DFT results

KUVO6 in P21/c, N on O's site by the study of a defect (r2SCAN, against HSE06's band edges) -> defect formation energy (DFE) with EF at the center of the band gap, under defect-favoring growth conditions 3.47 eV
monoclinic Ti2YCeBa2N6 in Cc by HSE06 -> calculated smallest direct band-gap energy Eg,dir 2.07 eV, bandgap calculated with spin–orbit coupling (SOC) 2.05 eV
Ta4C3Sb2 in P-3m1 by r2SCAN+rVV10 -> crystal density 11.87 g cm⁻³, cohesive energy (E_coh) 7.39 eV per atom, electronic DOS g(EF) 0.404 per eV per atom
trigonal NiAs2O6 in P-31m, (0001) slab, slab: large by the study of adsorption in HSE06+D4 (starting from r2SCAN's structures) -> energy of adsorption of OH from the D4-corrected HSE06 hybrid functional 1.42 eV
rhombohedral BiLa2N in R-3m by r2SCAN+rVV10 (remark: the magnetic order is undecided) -> total magnetic moment per atom 0.04 Bohr magnetons per atom
trigonal Ga2Zr9C6 in P-3m1 by r2SCAN -> crystal density 6.41 g cm⁻³, signed distance to the hull of all other phases (positive above) 27 meV/atom, cohesive energy (E_coh) 6.93 eV per atom, electronic DOS g(EF) 0.33 per eV per atom
tetragonal GaNi20Ge2B6N in I4mm, spin-paired calculation by r2SCAN -> crystal density 8.36 g cm⁻³, cohesive energy (E_coh) 5.06 eV per atom, electronic DOS g(EF) 0.587 per eV per atom
orthorhombic Mg4Ba3Ge4 in Immm by r2SCANh -> E_f -0.56 eV per atom